Calculated properties

NiTe2O5 (space group Pnma, orthorhombic)
functional: r2SCAN+U
crystal density: 5.68 g/cm³
energy relative to the most stable decomposition products: 8 meV atom⁻¹
lab value: density = 5.71 g/cm³ (single crystal)

Al5Dy9S21 (space group R3, rhombohedral)
functional: r2SCAN
crystal density: 5.16 g/cm³
energy relative to the most stable decomposition products: 6 meV atom⁻¹